{"formula": "w-BN", "sg": "P63mc", "case": "-0.8% biaxial strain in the (11-20) plane", "xc": "GW (G0W0 from PBE)", "computed VBM–CBM gap [eV]": 6.7, "experiment": "unstrained BN (hexagonal, P63/mmc): band gap 6.0 eV"}
{"formula": "Zr3GeO8", "sg": "I-42m, No. 121", "xc": "HSE06@PBE", "computed VBM–CBM gap [eV]": 6.0}